{"compound": "NiPtSr2O6", "space_group": "R-3", "system": "lanthanum dopant on a strontium site, on 1 of 6 sublattice sites", "method": "HSE06", "remark": "doubtful: it includes the strain energy of another functional's geometry", "ΔE_sub [eV]": -4.48}
{"compound": "WTa15", "space_group": "Pm-3m", "system": "vanadium dopant on a tantalum site (site 1 of 4), on 1 of 30 sublattice sites", "method": "PBEsol", "ΔE_sub [eV]": 0.29}
{"compound": "double perovskite BiLuSr2O6", "system": "hafnium dopant on a lutetium site, on 1 of 4 sublattice sites", "method": "PBEsol", "ΔE_sub [eV]": -0.60}
{"compound": "AuCrSe4", "space_group": "P2/m", "system": "tantalum dopant on a chromium site, on 1 of 4 sublattice sites", "method": "PBEsol", "ΔE_sub [eV]": -0.08}
{"compound": "Cs2SnBr2Cl4", "space_group": "I4/mmm", "system": "I substituting for Br, 1 in 8", "method": "PET-OMat-S (machine-learned potential)", "ΔE_sub [eV]": 0.60}
{"compound": "Ga5Ba6N", "space_group": "R-3c", "system": "cadmium dopant on a gallium site (4-fold site), on 1 of 10 sublattice sites", "method": "r2SCAN", "ΔE_sub [eV]": 0.62}
{"compound": "Ca5Pb3", "space_group": "P63/mcm", "system": "In substituting for Pb, 1 in 12", "method": "optB88-vdW", "remark": "doubtful: it includes the strain energy of another functional's geometry", "ΔE_sub [eV]": 0.35}
{"compound": "D022 tantalum trialuminide", "system": "platinum dopant on an aluminum site (site 2 of 2), on 1 of 27 sublattice sites", "method": "WC", "remark": "doubtful: it includes the strain energy of another functional's geometry", "ΔE_sub [eV]": -0.94}